DFT results

At the r2SCAN ΔSCF level, an Al atom (bonded to 5 O at 1.81 to 1.94 Å; 2.3 Å from the defect's centre; 3.4 Å into the amorphous Al2O3 from the electrode's outer plane) at an O vacancy (3.8 Å into the amorphous Al2O3 from the electrode's outer plane) in a stack of amorphous Al2O3 film with W(110) top and bottom electrodes and 6.2 × 10¹⁴ cm⁻² of extra oxygen (remark: atoms' shifts narrowly missed their lab check; one small model of the interface; the stack has a lower, rebuilt form; includes a wider rearrangement of the stack; a lower structure may be missing; a final state screened by an electron from the metal, up to 1 eV under the poorly screened one; the oxide's binding energies are probably too high) shows an Al 2p BE (vs. E_F, calibrated to one measured line) of 76.02 eV.